## LuMn4Al8 (C2/m), Pb substituting for Al (14-fold site), 1 in 16
DFT (PBEsol) results
energy of substitution: 1.7 eV

## CuGaW2O8 (C2/c), N on the O site (next to 1 Cu and 2 W), 1-in-32 replacement
DFT (PBEsol) results
energy of substitution: 3.2 eV

## MgCdZn2O4 (Cmmm), Cl substituting for O (next to 2 Cd, 2 Mg and 2 Zn), 1 in 16
hybrid DFT (HSE06) results
remark: doubtful: it includes the strain energy of another functional's geometry
energy of substitution: 3.8 eV

## Ti4RuNi3Si4 (Pm), Bi on the Si site (site 4 of 4), 1-in-8 replacement
SOGGA results
remark: doubtful: it includes the strain energy of another functional's geometry
energy of substitution: 2.6 eV

## MgLaCuGa (F-43m), In on the Mg site, 1-in-8 replacement
hybrid DFT (HSE06) results
remark: doubtful: it includes the strain energy of another functional's geometry
energy of substitution: -0.2 eV

## Y5Sc4In4 (P-1), Zr on the Sc site, 1-in-8 replacement
DFT (PBEsol) results
energy of substitution: 0.2 eV

## LiInSe2 (I41/amd), Sb substituting for Se, 1 in 16
PET-MAD-S 1.6 (machine-learned potential) results
energy of substitution: 2.5 eV

## Sc2Se3 (scandium(III) selenide) (C2/m), I on the Se site (site 1 of 2), 1-in-18 replacement
WC results
remark: doubtful: it includes the strain energy of another functional's geometry
energy of substitution: 0.4 eV

## BeAg2SnSe4 (I-42m), B on the Be site, 1-in-4 replacement
vdW-DF3-opt2 results
remark: doubtful: it includes the strain energy of another functional's geometry
energy of substitution: 1.8 eV

## wurtz-stannite Ag2CdGeS4, Si on the Ge site, 1-in-4 replacement
DFT-LDA results
remark: doubtful: it includes the strain energy of another functional's geometry
energy of substitution: -1.2 eV

## Ni3Si (trinickel silicide) (Pm-3m), Ru on the Ni site, 1-in-24 replacement
hybrid DFT (HSE06) results
energy of substitution: 0.8 eV

## VCo3 (Pm-3m), Pb substituting for V, 1 in 8
hybrid DFT (HSE06) results
energy of substitution: 2.7 eV